Simulation summary

* Ca2 Sn1 Zn1 [P4/mmm], neutral Ca-on-Sn antisite defect, 32-atom supercell, referenced to the pure elements: r²SCAN+D3(BJ)-ATM defect formation enthalpy ΔHf 1.84 eV
* As5 Ga6 P1 [P-4m2], neutral Ga-on-As antisite defect (site 3 of 3), 24-atom supercell, referenced to the pure elements: PET-MAD-S 1.6 (machine-learned potential) defect formation enthalpy ΔHf 2.09 eV